Calculated properties

| Crystal | Space group | System | experiment | Method | Remark | Result |
|---|---|---|---|---|---|---|
| D03 triiron aluminide | - | vanadium dopant on a Fe site (next to 4 Al and 4 Fe), 1 in every 24 substituted | - | PBEsol+DMFT | - | maximum long-time d-shell magnetic moment in the paramagnetic phase 2.205 Bohr magnetons; maximum short-time (τ = 0) d-shell moment 2.533 Bohr magnetons |
| Y4RuNi3 (1 1 0) surface | P4/mmm | 11.8 Å slab | - | DFT-r2SCAN | - | N(E) within ~0.2 eV of EF 0.708 states/eV per atom |
| Ag5Cu2 | I4/mmm | - | - | DFT-PBEsol | - | bulk elastic modulus 129 GPa |
| Fe2Ge3 | P-4c2 | neutral interstitial C, Ge-rich limit, 40-atom supercell | - | DFT-r2SCAN | doubtful | energy of formation 2.70 eV |
| SbSeCl | R-3m | two-dimensional (2D) nanosheet, 1L | - | r2SCAN+D4 | - | energy of cleavage 0.20 J/m2 |
| Co2Hf3Si4 | C2/m | - | - | DFT-PBEsol | - | N(E) within ~0.4 eV of EF 0.565 states/eV per atom |
| Cu2TiTe3 | P2_1/m | - | - | rVV10 | - | N(E) within ~0.4 eV of EF 0.370 states/eV per atom; Hill-averaged shear modulus GH 14.74 GPa; E_VRH 37.90 GPa; VRH Poisson's ratio 0.286 |
| TlBi2Cl7 | P-1 | neutral Cl vacancy (site 2 of 7), periodic cell with 40 atoms | - | DD-r2SCANH | doubtful | computed max. energy gap near EF 2.689 eV |
| Mg3N2 | P63/mmc | C substituting for N (5-fold site), 1 in 28 | - | PBEsol+SOC | - | net spin magnetization integrated over the cell 1.003 Bohr magnetons; highest spin magnetic moment among all atomic sites 0.311 Bohr magnetons; maximum absolute site-resolved orbital moment m_orb 0.003 Bohr magnetons |
| Hf3VFe8 | R3m | neutral V-on-Hf antisite (next to 12 Fe, 1 Hf and 3 V), 36-atom cell | - | DFT-PBEsol | doubtful | N(E) within ~0.4 eV of EF 1.110 states/eV per atom; spin polarization around the Fermi energy -13.65 %; net spin magnetization integrated over the cell 30.76 Bohr magnetons; highest spin magnetic moment among all atomic sites 1.774 Bohr magnetons |
| La2Cu4As2P | C222_1 | - | - | DFT-HSE06 | doubtful: it includes the strain energy of another functional's geometry | mixing energy relative to La2Cu4P3 and La2Cu4As3 in the I-4m2 structure 14.81 meV atom⁻¹ |
| CrRh8 | I4/mmm | - | - | PET-OMat-S (machine-learned potential) | without LO-TO splitting | highest optical phonon frequency at Γ 241 cm⁻¹ |
| Hf2AlB6 | P6/mmm | (10-10) surface, 18.5 Å film | - | DFT-HSE06 | - | computed band gap 0.00 eV |
| CsLiI2 | P4/nmm | (001) surface, 10.5 Å film | - | HISS | - | valence band maximum below the vacuum level 6.18 eV |
| Sr3CaMgIn3 | R3m | - | - | DFT-PBEsol | - | mean atomic volume 31.3 A^3/atom |
| Au4Ag2Li2Cd | C2/m | - | - | DFT-r2SCAN | - | density ρ 12.30 g/cc; mean NN distance 2.804 Å; a-axis length 12.34 Å; length of lattice vector b 4.064 Å; unit cell dimension c 6.440 Å; cell angle beta (conventional cell) 109.2 degrees |
| Nb4MoW3B4 | Cm | - | - | DFT-PBEsol | - | E_f -0.56 eV/atom |
| Pb4SSeTe2 | C2/m | (010) surface, 11.0 Å film | - | PET-MAD-S 1.6 (machine-learned potential) | - | E_surf 0.43 J/m2 |
| Ba3Sc2ZrO9 | P-3m1 | - | - | DFT-PBEsol | - | E_f -3.05 eV/atom |
| FeRhNi2 | I4/mmm | - | - | DFT-PBEsol | - | net spin moment 1.23 Bohr magnetons per atom |
| ordered Cd0.875Zn0.125Te | P3m1 | As dopant on a Te site (site 3 of 8), 1 in every 24 substituted | - | DFT-r2SCAN | - | a-axis length 4.568 Å; unit cell dimension c 30.16 Å; average of the 4 shortest interatomic distances from the doping site 2.600 Å; lattice volume change on a per-atom basis -1.044 % |
| Zr3B4 | Immm | neutral C interstitial, 35-atom cell, B-rich | - | DFT-PBEsol | - | energy of formation -0.10 eV |
| CoNi2Cu (1 0 0) surface | I4/mmm | 7.0 Å slab | - | DFT-r2SCAN | - | N(E) within ~0.2 eV of EF 0.818 states/eV per atom; spin polarization around the Fermi energy -70.05 %; highest spin magnetic moment among all atomic sites 2.084 Bohr magnetons |
| wolframite-type scandium tantalate | - | Mn dopant on a Ta site, 1 in every 8 substituted | - | DFT-HSE06 | - | substitutional energy 7.82 eV |
| Ba5P3 | P63/mcm | - | - | DFT-r2SCAN | - | mean atomic volume 35.8 A^3/atom |
| Tl2PbHfSe4 | C2/c | neutral Pb antisite on the Tl site, 32-atom cell, chemical potentials of the pure elements | - | r2SCAN+rVV10 | doubtful: it includes the strain energy of another functional's geometry | energy of formation 1.09 eV |
| barium orthosilicate | P2_1/m | - | Ba2SiO4 (Pnma): formation enthalpy -2287.8 kJ/mol (298 K) | DFT (LDA) | doubtful: it includes the strain energy of another functional's geometry | E_f -3.19 eV/atom |
| Cr3Al4 (1 0 0) surface | I4/mmm | 6.0 Å slab | - | MVS | doubtful: the cells may be in different spin or electronic states, so their differences needn't come from the stated change | net spin moment 0.53 Bohr magnetons per atom |
| InGa3P3Sb | Pmm2 | neutral In vacancy, periodic cell with 32 atoms | - | DFT-r2SCAN | - | average outward relaxation of the first-neighbor shell around the defect -0.303 Å; maximum change in position of a host atom 0.541 Å |
| SbAlTe3 | P21/m | (010) surface, 4.0 Å film | - | DFT-r2SCAN | - | electron affinity 3.75 eV |
| RbIF (1 0 1) surface | I4/mmm | 8.1 Å slab | - | r2SCAN+SOC | - | valence band maximum below the vacuum level 4.39 eV |
| Sr2Rh5Zn5 | Pmmm | neutral Rh vacancy (next to 3 Rh and 5 Zn), 24-atom cell, from the pure elements | - | DFT-PBEsol | - | energy of formation 1.35 eV |